Calculated properties

Calculations on Mg2Zn3S5 in Imm2, No. 44 (+0.5% [010] uniaxial strain) with r2SCAN meta-GGA yield a calculated band gap of 3.10 eV.

Calculations on Ti2Cr2CN3 in Cmm2 (+0.5% uniaxial strain along [001]) with r2SCAN meta-GGA yield a calculated band gap of 0.00 eV.

Calculations on CoNiAs in Pnma, No. 62 with HSE06 hybrid DFT yield a calculated band gap of 0.00 eV.

With r2SCAN meta-GGA, we obtain for LaFeSi in P4/nmm, No. 129 a calculated band gap of 0.00 eV.

Calculations on CaMnO2 in P4/mmm, No. 123 (parallel (FM) spin order) with HSE06 hybrid DFT yield a calculated band gap of 0.00 eV.

With HSE06+D3, we obtain for CdI2-type hafnium diselenide (+1.5% [0001] uniaxial strain) a calculated band gap of 1.14 eV. Experiment gives unstrained HfSe2 (P-3m1) a band gap of 1.13 eV.

Calculations on V2NbGa2 in P4/mbm, No. 127 (uniaxially strained by -2.4% along [110], zero transverse strain) with HSE06 hybrid DFT yield a calculated band gap of 0.00 eV.

With HSE06 hybrid DFT, we obtain for HfNb2Si2C5 in R3m, No. 160 (-4.5% equibiaxial strain in (0001)) a calculated band gap of 0.00 eV.